Computed values

CoPtNi2 in P4mm, (110) surface, 3.7 Å film; GGA-PBEsol; total magnetic moment per atom: 0.96 μB per atom
(10-10) Rb$_{2}$PuCl$_{6}$ surface in P-3m1, 6.3 Å slab; HLE16; total magnetic moment per atom: 0.44 μB per atom
Cs2IrClBr5 in I4mm, (100) surface, 11.0 Å film; r2SCAN+D3(BJ)-ATM; total magnetic moment per atom: 0.11 μB per atom
FrCrSe$_{2}$ in R-3m; LAK; total magnetic moment per atom: 0.75 μB per atom
Ni$_{3}$In in P6$_{3}$/mmc; MS0; total magnetic moment per atom: 0.36 μB per atom
(11-20) LiUO$_{3}$ surface in R3c, 10.8 Å slab; GGA-PBEsol; total magnetic moment per atom: 0.20 μB per atom
Fe2Co2Ni in R3m; r²SCAN; total magnetic moment per atom: 1.98 μB per atom
Cr$_{2}$Rh$_{5}$, film, in (001) orientation,, approximately 10 Å in thickness, {11-23}-oriented with respect to the parent hexagonal axes; rev-vdW-DF2; total magnetic moment per atom: 0.19 μB per atom
TiVZn4 in P4/mmm, (110) surface, 3.8 Å film; HSE06; total magnetic moment per atom: 0.40 μB per atom
(100) VRh$_{2}$Ga surface in I4/mmm, 5.9 Å slab; r²SCAN; total magnetic moment per atom: 0.39 μB per atom
Co$_{2}$Pd$_{2}$Ni$_{5}$, film, in (100) orientation,, thickness t ≈ 10 Å (ordered-cell indices); GGA-PBEsol; total magnetic moment per atom: 0.88 μB per atom
Mn2CoZn in P4mm, (110) surface, 6.0 Å film; v2-sregTM; total magnetic moment per atom: 1.49 μB per atom
(100) D022 VPd$_{3}$ surface, 5.7 Å slab; r²SCAN (remark: not the ground state); total magnetic moment per atom: 0.51 μB per atom
Ti2FeAl3 in P63/mmc, (10-10) surface, 4.4 Å film; r²SCAN; total magnetic moment per atom: 0.68 μB per atom
D019 Fe3Ge in P63/mmc, (10-10) surface, 8.8 Å film; r²SCAN; total magnetic moment per atom: 1.82 μB per atom
UAs in Pm-3m; LDA; total magnetic moment per atom: 1.18 μB per atom
LiFeSn2O6 in C2/c; TASK (remark: not the ground state); total magnetic moment per atom: 0.50 μB per atom
(0001) Co$_{4}$Cu surface in R-3m, 10.1 Å slab; r²SCAN; total magnetic moment per atom: 1.40 μB per atom
(010) MnGa$_{2}$O$_{4}$ surface in C2/m, 7.5 Å slab; HISS (remark: not the ground state); total magnetic moment per atom: 0.71 μB per atom
(110) IrNi$_{4}$ surface in I4/m, 11.9 Å slab; optPBE-vdW; total magnetic moment per atom: 0.24 μB per atom
(100) NpPd$_{2}$Ge$_{2}$ surface in I4/mmm, 8.2 Å slab; r²SCAN; total magnetic moment per atom: 0.87 μB per atom
FeNiSe$_{4}$ in P2$_{1}$/c; r²SCAN; total magnetic moment per atom: 0.30 μB per atom
Mn$_{3}$Si in Fm-3m; r²SCAN (remark: doubtful: the cells may be in different spin or electronic states, so their differences needn't come from the stated change); total magnetic moment per atom: 0.75 μB per atom
HfZrVTe4Se2 in P1; HISS; total magnetic moment per atom: 0.21 μB per atom